Relaxed structures from a DFT study of S substituting for Si at the coincidence interface of Si-terminated NiSi2(111) with Ta-terminated WC-type TaN(0001)

They can include metastable forms and reference structures, such as a clean host or a free molecule. Learned potentials proposed many of the starting structures, and made any amorphous part.

A periodic cell (N36Ni35SSi69Ta48), relaxed in r2SCAN with the first 45 atoms held:
189
Lattice="9.52 3.2978 0 -7.616 6.5957 0 0 0 26.9676" pbc="T T T"
Si 3.81 4.396 0.139
N -1.902 5.495 21.661
N 4.791 1.666 21.769
N 1.925 2.19 21.811
N -0.964 2.732 21.757
N 6.663 3.867 21.811
N 0.955 4.912 21.769
N -4.764 6.065 21.757
N -7.614 6.595 21.839
N 5.684 6.611 21.769
N 2.842 7.132 21.811
N 0.023 7.69 21.757
N 3.81 4.396 21.869
Ta -2.245 3.911 23.131
Ta -0.358 5.991 23.131
Ta -3.103 6.585 23.131
Ta 6.404 2.234 23.228
Ta 0.64 3.231 23.228
Ta 4.386 7.724 23.228
Ta -1.256 1.156 23.312
Ta -5.983 7.106 23.312
Ta 1.533 8.225 23.312
Ta 3.572 2.708 23.351
Ta 5.392 5.034 23.351
Ta 2.467 5.447 23.351
Si -1.953 3.098 25.421
Si 5.538 3.337 25.393
Si 2.029 3.43 25.393
Si 3.864 6.422 25.393
Si -7.614 6.595 25.382
Si -3.953 6.738 25.421
Si 0.2 6.65 25.421
Ni -1.902 5.495 25.767
Ni 0.037 2.178 26.053
Ni -5.744 5.476 26.053
Ni 0.002 8.833 26.053
Ni 3.757 2.24 26.371
Ni 5.704 5.428 26.371
Ni 1.97 5.52 26.371
Si -3.798 4.416 26.811
Si -0.019 4.393 26.811
Si -1.889 7.677 26.811
Si 1.878 1.098 26.934
Si 7.633 4.372 26.934
Si 1.92 7.719 26.934
Si -1.887 5.49 1.298
Si 0.015 2.188 1.438
Si -5.697 5.496 1.436
Si 0.023 8.789 1.434
Si 3.823 2.211 1.625
Si 1.943 5.488 1.628
Si 5.717 5.474 1.626
Ni -3.783 4.441 2.231
Ni -0.023 4.368 2.235
Ni -1.84 7.66 2.23
Ni 1.893 1.075 2.3
Ni 7.67 4.368 2.298
Ni 1.925 7.731 2.302
Ni 3.83 4.39 2.45
Si -1.903 3.291 3.042
Si -3.768 6.61 3.044
Si 0.037 6.566 3.045
Si 1.9 3.282 3.076
Si 5.757 3.268 3.07
Si -7.589 6.593 3.112
Si 3.841 6.618 3.067
Si 1.94 1.087 4.627
Si -3.768 4.423 4.583
Si 0.012 4.366 4.586
Si 7.669 4.381 4.625
Si -1.828 7.667 4.582
Si 1.945 7.704 4.628
Si 3.851 4.383 4.701
Ni -1.904 3.281 5.372
Ni 1.933 3.283 5.399
Ni 5.766 3.267 5.389
Ni 0.071 6.547 5.377
Ni -3.738 6.627 5.376
Ni 3.857 6.6 5.384
Ni -7.567 6.597 5.451
Si -5.626 5.494 6.143
Si 0.039 8.752 6.146
Si 0.023 2.223 6.168
Si 3.854 2.203 6.211
Si -1.856 5.482 6.178
Si 1.967 5.475 6.205
Si 5.743 5.473 6.192
Si -1.872 3.307 7.727
Si 5.76 3.265 7.738
Si -7.548 6.598 7.745
Si -3.708 6.6 7.742
Si 0.051 6.556 7.729
Si 3.879 6.568 7.725
Si 1.957 3.309 7.751
Ni -5.596 5.446 8.412
Ni 0.04 8.764 8.421
Ni 3.871 2.222 8.521
Ni 0.047 2.258 8.457
Ni -1.834 5.472 8.47
Ni 1.972 5.478 8.54
Ni 5.747 5.479 8.516
Si 1.923 1.05 9.165
Si 7.697 4.395 9.16
Si 1.956 7.702 9.162
Si -3.653 4.385 9.426
Si 3.868 4.438 9.383
Si -1.811 7.591 9.406
Si 0.009 4.477 9.471
Si -5.615 5.453 10.681
Si 0.065 8.825 10.723
Si 0.143 2.306 10.78
S 3.913 2.201 10.935
Si 5.777 5.439 10.884
Si 1.997 5.485 10.914
Ni 1.925 1.052 11.44
Ni 7.816 4.398 11.377
Ni 1.999 7.773 11.39
Ni -3.756 4.222 11.791
Ni -1.783 7.892 11.772
Ni 3.885 4.412 11.915
Ni 0.157 4.504 11.897
Si -7.548 6.592 12.341
Si -1.617 3.059 12.379
Si -1.946 5.609 12.45
Si 3.719 6.642 12.42
Si 0.211 6.949 12.378
Si 1.948 3.168 12.483
Si 6.067 3.519 12.509
Si -4.418 6.232 12.612
Ta 8.172 4.396 14.412
Ta 1.612 8.2 14.446
Ta 1.582 0.595 14.474
Ta 3.514 2.764 14.547
Ta 2.531 5.447 14.532
Ta 0.559 3.312 14.592
Ta -2.308 3.87 14.625
Ta -5.057 4.438 14.596
Ta 5.332 4.978 14.562
Ta -0.305 5.984 14.615
Ta -3.113 6.661 14.637
Ta -1.257 8.736 14.586
N 9.511 3.299 15.924
N 1.898 2.224 15.992
N -1.003 2.729 16.012
N 6.638 3.843 15.978
N 3.794 4.397 16.023
N 0.957 4.928 16.049
N -4.767 6.083 16.026
N 2.859 7.127 15.987
N 0.03 7.678 16.016
N 4.768 1.677 16.065
N -1.908 5.497 16.076
N 5.687 6.591 16.066
Ta 1.574 0.558 17.431
Ta 8.241 4.389 17.419
Ta 1.59 8.248 17.424
Ta 6.353 2.203 17.459
Ta 3.483 2.754 17.462
Ta 0.624 3.29 17.457
Ta -2.234 3.841 17.469
Ta 5.386 4.943 17.464
Ta 2.536 5.497 17.459
Ta -0.314 6.045 17.467
Ta -3.18 6.607 17.474
Ta 4.431 7.703 17.462
N 4.759 1.665 18.905
N 1.904 2.195 18.904
N -0.956 2.732 18.892
N 9.516 3.299 18.889
N 6.664 3.853 18.902
N 3.803 4.397 18.919
N 0.961 4.938 18.901
N -1.906 5.497 18.889
N -4.777 6.055 18.896
N 5.694 6.589 18.905
N 2.846 7.145 18.902
N 0.011 7.704 18.893
Ta 6.356 2.211 20.349
Ta 0.639 3.284 20.348
Ta -2.23 3.838 20.317
Ta -0.305 6.044 20.316
Ta -3.178 6.607 20.318
Ta 1.582 0.553 20.36
Ta 3.495 2.754 20.381
Ta 8.248 4.392 20.358
Ta 5.386 4.947 20.381
Ta 2.541 5.489 20.38
Ta 4.427 7.697 20.35
Ta 1.591 8.246 20.359

A periodic cell (N36Ni35SSi69Ta48), relaxed in r2SCAN with the first 45 atoms held:
189
Lattice="9.52 3.2978 0 -7.616 6.5957 0 0 0 26.9676" pbc="T T T"
Si 3.81 4.396 0.139
N -1.902 5.495 21.661
N 4.791 1.666 21.769
N 1.925 2.19 21.811
N -0.964 2.732 21.757
N 6.663 3.867 21.811
N 0.955 4.912 21.769
N -4.764 6.065 21.757
N -7.614 6.595 21.839
N 5.684 6.611 21.769
N 2.842 7.132 21.811
N 0.023 7.69 21.757
N 3.81 4.396 21.869
Ta -2.245 3.911 23.131
Ta -0.358 5.991 23.131
Ta -3.103 6.585 23.131
Ta 6.404 2.234 23.228
Ta 0.64 3.231 23.228
Ta 4.386 7.724 23.228
Ta -1.256 1.156 23.312
Ta -5.983 7.106 23.312
Ta 1.533 8.225 23.312
Ta 3.572 2.708 23.351
Ta 5.392 5.034 23.351
Ta 2.467 5.447 23.351
Si -1.953 3.098 25.421
Si 5.538 3.337 25.393
Si 2.029 3.43 25.393
Si 3.864 6.422 25.393
Si -7.614 6.595 25.382
Si -3.953 6.738 25.421
Si 0.2 6.65 25.421
Ni -1.902 5.495 25.767
Ni 0.037 2.178 26.053
Ni -5.744 5.476 26.053
Ni 0.002 8.833 26.053
Ni 3.757 2.24 26.371
Ni 5.704 5.428 26.371
Ni 1.97 5.52 26.371
Si -3.798 4.416 26.811
Si -0.019 4.393 26.811
Si -1.889 7.677 26.811
Si 1.878 1.098 26.934
Si 7.633 4.372 26.934
Si 1.92 7.719 26.934
Si -1.902 5.463 1.297
Si 0.01 2.155 1.442
Si -5.711 5.463 1.434
Si 0.014 8.756 1.437
Si 3.817 2.174 1.625
Si 1.933 5.44 1.623
Si 5.711 5.443 1.627
Ni -0.04 4.332 2.227
Ni -3.806 4.408 2.237
Ni -1.85 7.62 2.239
Ni 1.891 1.032 2.307
Ni 7.663 4.334 2.298
Ni 1.911 7.67 2.284
Ni 3.827 4.351 2.445
Si -1.925 3.256 3.04
Si 1.891 3.244 3.06
Si 5.747 3.224 3.072
Si 0.023 6.517 3.057
Si -3.774 6.563 3.071
Si 3.822 6.57 3.078
Si 1.919 9.824 3.084
Si 1.927 0.996 4.634
Si -0.017 4.294 4.575
Si 7.648 4.303 4.618
Si -3.804 4.355 4.591
Si -1.846 7.589 4.597
Si 1.919 7.591 4.607
Si 3.835 4.305 4.697
Ni -1.946 3.217 5.362
Ni 1.907 3.215 5.362
Ni 5.753 3.194 5.392
Ni -3.746 6.545 5.431
Ni 0.049 6.454 5.396
Ni 3.823 6.507 5.409
Ni 1.924 9.76 5.396
Si -0.009 2.114 6.047
Si 3.816 2.142 6.214
Si -5.652 5.397 6.159
Si -1.857 5.383 6.244
Si 5.723 5.395 6.215
Si 0.011 8.65 6.16
Si 1.932 5.373 6.257
Si -1.877 3.187 7.722
Si 1.889 3.179 7.717
Si 5.719 3.157 7.729
Si 1.936 9.641 7.687
Si 0.036 6.405 7.76
Si 3.829 6.426 7.754
Si -3.691 6.466 7.788
Ni 0.008 1.914 8.226
Ni -5.608 5.296 8.447
Ni -0.028 8.592 8.445
Ni 3.848 2.12 8.544
Ni 5.697 5.361 8.545
Ni -1.815 5.337 8.584
Ni 1.925 5.313 8.641
Si 1.951 0.921 9.065
Si 7.612 4.224 9.074
Si 1.928 7.579 9.2
Si -3.694 4.312 9.44
Si 3.86 4.316 9.478
Si -1.901 7.522 9.486
Si -0.048 4.604 9.918
S 0.074 2.284 10.371
Si -5.672 5.517 10.741
Si 0.01 8.831 10.73
Si 3.815 2.248 10.915
Si 5.784 5.541 10.927
Si 2.028 5.514 11.003
Ni 1.779 1.201 11.319
Ni 7.827 4.477 11.338
Ni 1.954 7.79 11.413
Ni -3.845 4.427 11.794
Ni -1.941 7.877 11.835
Ni 3.927 4.409 11.933
Ni 0.289 4.775 12.284
Si -7.559 6.563 12.393
Si -4.193 6.709 12.356
Si 3.74 6.675 12.416
Si -1.362 3.078 12.5
Si 2.012 3.217 12.481
Si 6.028 3.529 12.464
Si -1.905 5.561 12.478
Si 0.153 7.112 12.492
Ta 8.198 4.416 14.418
Ta 1.617 0.618 14.46
Ta 2.529 5.47 14.496
Ta 1.618 8.243 14.477
Ta 3.542 2.797 14.57
Ta 0.581 3.299 14.587
Ta -2.318 3.897 14.634
Ta -5.052 4.459 14.586
Ta 5.344 5.003 14.56
Ta -3.138 6.675 14.611
Ta -1.242 8.765 14.582
Ta -0.323 6.008 14.667
N 0.001 0.023 15.93
N 1.917 2.236 15.997
N -0.99 2.748 16.009
N 6.647 3.866 15.979
N 3.801 4.416 16.018
N 0.956 4.942 16.041
N -4.764 6.106 16.022
N 2.87 7.145 15.984
N 0.029 7.701 16.03
N 4.776 1.685 16.06
N -1.91 5.515 16.083
N 5.679 6.612 16.064
Ta 1.58 0.572 17.431
Ta -1.273 1.107 17.423
Ta 1.596 8.262 17.432
Ta 6.357 2.216 17.46
Ta 3.49 2.767 17.466
Ta 0.632 3.302 17.456
Ta -2.232 3.854 17.471
Ta -5.088 4.418 17.46
Ta 5.39 4.957 17.463
Ta 2.54 5.51 17.453
Ta -0.309 6.059 17.477
Ta -3.177 6.618 17.472
N 0 0.011 18.891
N 4.763 1.674 18.905
N 1.907 2.204 18.904
N -0.952 2.741 18.892
N 6.667 3.863 18.902
N 3.806 4.408 18.918
N 0.966 4.946 18.901
N -1.905 5.506 18.891
N -4.774 6.064 18.895
N 5.697 6.599 18.905
N 2.849 7.153 18.902
N 0.014 7.714 18.898
Ta 0.641 3.288 20.349
Ta -2.229 3.842 20.317
Ta -0.304 6.048 20.319
Ta -3.177 6.612 20.318
Ta 4.428 7.702 20.35
Ta 1.584 0.558 20.361
Ta -1.27 1.099 20.359
Ta 6.357 2.216 20.35
Ta 3.497 2.76 20.382
Ta 5.387 4.952 20.381
Ta 2.542 5.494 20.38
Ta 1.593 8.251 20.361

A slab (N36Ni35SSi69Ta48), relaxed in r2SCAN with the first 45 atoms held:
189
Lattice="9.52 3.2978 0 -7.616 6.5957 0 0 0 37.73" pbc="T T F"
N -1.901 5.497 13.609
N 4.792 1.668 13.718
N -0.963 2.733 13.705
N 0.956 4.913 13.718
N -4.764 6.067 13.705
N 5.685 6.612 13.718
N 0.023 7.691 13.705
N 0.003 0 13.788
N 1.926 2.192 13.76
N 6.664 3.868 13.76
N 3.811 4.398 13.818
N 2.843 7.133 13.76
Ta -2.244 3.912 15.079
Ta -0.357 5.992 15.079
Ta -3.102 6.586 15.079
Ta 6.405 2.235 15.177
Ta 0.641 3.232 15.177
Ta 4.386 7.726 15.177
Ta -1.255 1.158 15.26
Ta 3.573 2.709 15.299
Ta 5.392 5.036 15.299
Ta 2.468 5.448 15.299
Ta -5.982 7.107 15.26
Ta 1.534 8.226 15.26
Si 0.003 0 17.331
Si 5.538 3.339 17.341
Si 2.03 3.431 17.341
Si 3.864 6.423 17.341
Si -1.952 3.1 17.37
Si -3.952 6.74 17.37
Si 0.2 6.652 17.37
Ni -1.901 5.497 17.716
Ni 0.037 2.179 18.001
Ni -5.744 5.477 18.001
Ni 0.003 8.835 18.001
Ni 3.757 2.242 18.319
Ni 5.705 5.429 18.319
Ni 1.97 5.522 18.319
Si -3.797 4.417 18.76
Si -0.018 4.395 18.76
Si -1.888 7.679 18.76
Si 1.878 1.1 18.882
Si 7.633 4.373 18.882
Si 1.921 7.72 18.882
Si 3.811 4.398 19.055
S -0.947 2.755 4.733
Ta 3.504 2.756 6.517
Ta 0.687 3.315 6.489
Ta -2.259 3.881 6.481
Ta 8.244 4.348 6.491
Ta -5.084 4.408 6.512
Ta 5.382 4.942 6.519
Ta 2.554 5.499 6.516
Ta -0.31 6.063 6.507
Ta -3.182 6.605 6.505
Ta -6.016 7.138 6.518
Ta 1.586 8.236 6.515
Ta -1.267 8.785 6.512
N -0.948 2.747 7.932
N 4.762 1.654 7.983
N 1.917 2.2 7.986
N 6.662 3.843 7.985
N 3.82 4.402 7.988
N 0.965 4.951 7.98
N -1.906 5.505 7.971
N -4.768 6.055 7.979
N 5.704 6.598 7.98
N 2.857 7.145 7.988
N 0.002 7.688 7.978
N 1.908 9.887 7.986
Ta 1.585 0.554 9.404
Ta -1.267 1.099 9.393
Ta 6.351 2.2 9.401
Ta 3.496 2.753 9.411
Ta 0.639 3.297 9.388
Ta -2.22 3.847 9.374
Ta -5.078 4.4 9.401
Ta 5.4 4.949 9.408
Ta 2.545 5.496 9.411
Ta -0.313 6.042 9.384
Ta -3.174 6.6 9.388
Ta 1.589 8.245 9.407
N 4.764 1.66 10.846
N -0.948 2.743 10.835
N 0.962 4.94 10.844
N -1.902 5.496 10.819
N -4.766 6.051 10.845
N 5.707 6.594 10.844
N 0.008 7.698 10.845
N 0.001 0.002 10.861
N 1.911 2.199 10.858
N 6.668 3.854 10.858
N 3.813 4.399 10.871
N 2.855 7.143 10.86
Ta 1.587 0.555 12.316
Ta 6.357 2.21 12.297
Ta 3.499 2.755 12.329
Ta 0.642 3.287 12.293
Ta -2.225 3.84 12.254
Ta 8.251 4.395 12.312
Ta 5.391 4.95 12.328
Ta 2.544 5.489 12.329
Ta -0.305 6.044 12.257
Ta -3.174 6.607 12.258
Ta 4.433 7.697 12.297
Ta 1.593 8.245 12.316
Si -1.898 5.496 20.216
Si 0.003 2.196 20.357
Si -5.707 5.499 20.358
Si 0.008 8.794 20.358
Si 3.806 2.22 20.545
Si 1.933 5.491 20.547
Si 5.703 5.478 20.546
Ni -3.792 4.44 21.149
Ni -1.865 7.666 21.147
Ni 1.877 1.08 21.218
Ni -0.034 4.379 21.15
Ni 7.654 4.379 21.219
Ni 1.91 7.732 21.214
Ni 3.815 4.395 21.387
Si -1.913 3.299 21.97
Si 1.878 3.286 21.997
Si 5.744 3.27 21.997
Si -7.61 6.595 22.029
Si -3.792 6.608 21.968
Si 0.013 6.579 21.964
Si 3.824 6.63 21.992
Si 1.898 1.087 23.549
Si -3.79 4.423 23.506
Si -0.011 4.386 23.507
Si -1.875 7.674 23.505
Si 1.91 7.712 23.543
Si 3.822 4.397 23.644
Si 7.642 4.392 23.55
Ni -1.911 3.297 24.312
Ni 1.886 3.289 24.325
Ni 5.746 3.269 24.325
Ni -3.794 6.613 24.306
Ni 0.023 6.578 24.297
Ni 3.826 6.632 24.314
Ni -7.61 6.593 24.359
Si -0.007 2.197 25.115
Si 3.814 2.202 25.113
Si -5.696 5.514 25.12
Si -1.895 5.502 25.089
Si 1.922 5.499 25.099
Si 5.715 5.489 25.094
Si 0.018 8.771 25.122
Si 0.012 6.586 26.643
Si 0.003 0.005 26.68
Si -1.898 3.3 26.66
Si 1.905 3.299 26.671
Si 5.731 3.285 26.671
Si -3.8 6.602 26.656
Si 3.828 6.613 26.656
Ni 0.005 2.199 27.422
Ni 3.814 2.202 27.437
Ni -5.701 5.51 27.435
Ni -1.894 5.508 27.398
Ni 1.926 5.505 27.414
Ni 5.713 5.49 27.401
Ni 0.012 8.774 27.437
Si 1.895 1.114 28.243
Si -3.782 4.391 28.208
Si -0.005 4.397 28.206
Si 3.83 4.408 28.235
Si 7.62 4.408 28.213
Si -1.897 7.678 28.241
Si 1.92 7.696 28.23
Si 3.821 2.196 29.811
Si -5.706 5.502 29.8
Si -1.893 5.471 29.837
Si 1.929 5.504 29.788
Si 5.75 5.503 29.84
Si 0.016 8.775 29.801
Si -0.014 2.216 29.851
Ni 7.629 4.344 30.44
Ni -3.833 4.414 30.436
Ni 0.054 4.428 30.434
Ni 1.938 1.083 30.508
Ni 3.794 4.385 30.5
Ni -1.89 7.721 30.506
Ni 1.922 7.693 30.512
Si -0.002 0.022 31.204
Si 1.885 3.3 31.204
Si 5.733 3.321 31.208
Si -3.781 6.568 31.213
Si -0.001 6.575 31.206
Si 3.85 6.594 31.2

A slab (N36Ni35SSi69Ta48), relaxed in r2SCAN with the first 45 atoms held:
189
Lattice="9.52 3.2978 0 -7.616 6.5957 0 0 0 37.73" pbc="T T F"
N -1.901 5.497 13.609
N 4.792 1.668 13.718
N -0.963 2.733 13.705
N 0.956 4.913 13.718
N -4.764 6.067 13.705
N 5.685 6.612 13.718
N 0.023 7.691 13.705
N 0.003 0 13.788
N 1.926 2.192 13.76
N 6.664 3.868 13.76
N 3.811 4.398 13.818
N 2.843 7.133 13.76
Ta -2.244 3.912 15.079
Ta -0.357 5.992 15.079
Ta -3.102 6.586 15.079
Ta 6.405 2.235 15.177
Ta 0.641 3.232 15.177
Ta 4.386 7.726 15.177
Ta -1.255 1.158 15.26
Ta 3.573 2.709 15.299
Ta 5.392 5.036 15.299
Ta 2.468 5.448 15.299
Ta -5.982 7.107 15.26
Ta 1.534 8.226 15.26
Si 0.003 0 17.331
Si 5.538 3.339 17.341
Si 2.03 3.431 17.341
Si 3.864 6.423 17.341
Si -1.952 3.1 17.37
Si -3.952 6.74 17.37
Si 0.2 6.652 17.37
Ni -1.901 5.497 17.716
Ni 0.037 2.179 18.001
Ni -5.744 5.477 18.001
Ni 0.003 8.835 18.001
Ni 3.757 2.242 18.319
Ni 5.705 5.429 18.319
Ni 1.97 5.522 18.319
Si -3.797 4.417 18.76
Si -0.018 4.395 18.76
Si -1.888 7.679 18.76
Si 1.878 1.1 18.882
Si 7.633 4.373 18.882
Si 1.921 7.72 18.882
Si 3.811 4.398 19.055
Ta 1.588 0.552 6.509
Ta -1.267 1.099 6.509
Ta 6.35 2.201 6.506
Ta 3.493 2.751 6.511
Ta 0.638 3.298 6.506
Ta -2.219 3.847 6.5
Ta -5.076 4.398 6.506
Ta 5.396 4.947 6.511
Ta 2.543 5.497 6.511
Ta -0.313 6.048 6.5
Ta -3.172 6.598 6.5
Ta 1.59 8.246 6.509
N 0.003 0.001 7.983
N 4.762 1.654 7.977
N 1.908 2.199 7.982
N -0.948 2.747 7.976
N 6.666 3.85 7.982
N 3.811 4.398 7.986
N 0.958 4.946 7.977
N -1.901 5.498 7.968
N -4.76 6.048 7.976
N 5.712 6.595 7.977
N 2.858 7.145 7.982
N 0.004 7.698 7.976
Ta 1.588 0.551 9.402
Ta -1.267 1.099 9.402
Ta 6.35 2.202 9.396
Ta 3.494 2.751 9.406
Ta 0.639 3.297 9.396
Ta -2.22 3.846 9.383
Ta -5.077 4.397 9.396
Ta 5.395 4.947 9.406
Ta 2.543 5.496 9.406
Ta -0.312 6.047 9.383
Ta -3.172 6.599 9.383
Ta 1.59 8.246 9.402
N 4.764 1.659 10.845
N -0.948 2.742 10.843
N 0.962 4.942 10.845
N -1.901 5.497 10.819
N -4.764 6.049 10.843
N 5.706 6.593 10.845
N 0.008 7.701 10.842
N 0.003 0.001 10.862
N 1.912 2.198 10.858
N 6.666 3.853 10.858
N 3.811 4.398 10.869
N 2.855 7.143 10.858
Ta 1.588 0.554 12.315
Ta 6.357 2.21 12.296
Ta 3.499 2.755 12.328
Ta 0.643 3.287 12.296
Ta -2.226 3.841 12.256
Ta 8.251 4.394 12.315
Ta 5.39 4.949 12.328
Ta 2.543 5.489 12.328
Ta -0.304 6.044 12.256
Ta -3.173 6.607 12.256
Ta 4.433 7.697 12.296
Ta 1.593 8.245 12.315
Si -1.901 5.496 20.216
Si 0.002 2.2 20.357
Si -5.71 5.5 20.357
Si 0.006 8.794 20.357
Si 3.803 2.221 20.545
Si 1.933 5.494 20.546
Si 5.702 5.478 20.546
Ni -3.799 4.438 21.15
Ni -1.869 7.667 21.147
Ni 1.874 1.082 21.217
Ni -0.035 4.386 21.151
Ni 7.655 4.377 21.219
Ni 1.907 7.734 21.216
Ni 3.813 4.397 21.387
Si -1.916 3.301 21.964
Si 1.874 3.289 21.997
Si 5.742 3.272 21.996
Si -7.611 6.594 22.037
Si -3.797 6.608 21.966
Si 0.01 6.585 21.971
Si 3.817 6.629 21.999
Si 1.895 1.09 23.547
Si -3.803 4.422 23.506
Si -0.017 4.397 23.507
Si 7.643 4.389 23.549
Si -1.882 7.677 23.504
Si 1.904 7.715 23.548
Si 3.814 4.397 23.643
Ni -1.917 3.299 24.301
Ni 1.877 3.293 24.325
Ni 5.744 3.272 24.323
Ni -3.801 6.612 24.304
Ni 0.015 6.591 24.314
Ni 3.812 6.626 24.331
Ni -7.605 6.593 24.378
Si -0.014 2.201 25.114
Si 3.808 2.204 25.101
Si -5.693 5.508 25.135
Si -1.902 5.503 25.085
Si 1.905 5.497 25.113
Si 5.711 5.492 25.09
Si 0.014 8.785 25.136
Si -1.906 3.302 26.634
Si -3.802 6.601 26.646
Si 1.893 3.296 26.662
Si 5.725 3.289 26.659
Si -7.601 6.591 26.693
Si 0.005 6.607 26.656
Si 3.803 6.603 26.669
Ni -0.007 2.201 27.43
Ni 3.807 2.203 27.43
Ni -1.9 5.505 27.4
Ni 1.891 5.494 27.448
Ni 5.71 5.492 27.403
Ni -5.686 5.491 27.47
Ni 0.012 8.804 27.471
Si 1.911 1.098 28.227
Si -3.779 4.386 28.234
Si -0.018 4.392 28.232
Si 3.8 4.397 28.217
Si 7.612 4.415 28.239
Si -1.901 7.704 28.22
Si 1.914 7.695 28.233
Si 0.052 2.164 29.777
Si 3.812 2.197 29.815
Si -5.659 5.463 29.841
Si 1.859 5.478 29.83
Si 5.662 5.466 29.758
Si -1.893 5.56 29.758
Si 0.017 8.841 29.842
Ni 1.935 1.065 30.51
Ni -3.727 4.356 30.52
Ni -0.06 4.36 30.518
Ni 3.769 4.393 30.499
Ni 7.616 4.469 30.525
Ni -1.882 7.734 30.503
Ni 1.915 7.692 30.499
Si 0.002 0.007 31.237
Si 1.889 3.283 31.242
Si 5.709 3.323 31.241
Si -3.775 6.583 31.248
Si 0 6.59 31.234
Si 3.829 6.592 31.228
S -1.891 3.294 31.459
